{"compound": "Ni4Ta3", "space_group": "I4/mmm", "system": "-1% uniaxial strain along [100]", "method": "MACE-MPA-0 (machine-learned potential)", "strain energy Es [meV/atom]": 0.475, "σ (uniaxial, tension positive) [GPa]": -1.075}
{"compound": "CrFeO6Sr4", "space_group": "C2/m", "system": "+1.6% uniaxial strain along [001], other dimensions held", "method": "PBEsol", "remark": "doubtful", "strain energy Es [meV/atom]": 2.144, "σ (uniaxial, tension positive) [GPa]": 3.079}
{"compound": "chalcopyrite-type Sb2SnZn", "system": "+1.5% uniaxial strain along [100]", "method": "PET-OMat-S (machine-learned potential)", "strain energy Es [meV/atom]": 0.782, "σ (uniaxial, tension positive) [GPa]": 0.518}
{"compound": "YTiF6", "space_group": "Fm-3m", "system": "+1% biaxial strain in the (110) plane, other dimensions held", "method": "PET-OMat-S (machine-learned potential)", "strain energy Es [meV/atom]": 2.087, "avg. in-plane stress (+ = tension) [GPa]": 1.808}
{"compound": "As2Ni8P", "space_group": "C2/m", "system": "-0.8% biaxial strain in the (001) plane", "method": "MACE-MPA-0 (machine-learned potential)", "strain energy Es [meV/atom]": 1.056, "avg. in-plane stress (+ = tension) [GPa]": -1.832}
{"compound": "CaO", "system": "-2.4% biaxial strain in the (110) plane", "method": "rigid-ion Morse (force field)", "strain energy Es [meV/atom]": 11.47, "avg. in-plane stress (+ = tension) [GPa]": -5.843}
{"compound": "Co2NiTa", "space_group": "I-4m2", "system": "+4.5% shear strain between [100] and [001]", "method": "EAM (force field)", "strain energy Es [meV/atom]": 7.718, "shear stress [GPa]": 4.520}
{"compound": "In2Al4PSb5", "space_group": "Cm", "system": "-3.6% biaxial strain in the (001) plane", "method": "HSE06", "remark": "doubtful: two programs disagree under PBEsol", "strain energy Es [meV/atom]": 30.61}